Simulation summary

HSE06 gives CaB₅C₂N₂H₃ (space group Cm) a net spin moment of 0.00 μB/atom.
r2SCAN predicts that Ca4NiGe3 (space group C2/m) has a net spin moment of 0.00 μB/atom.